## Bi₇SbO₁₂ (P1)
r²SCAN+D3(BJ) results
remark: doubtful: it includes the strain energy of another functional's geometry
formation energy per atom: -1.32 eV atom⁻¹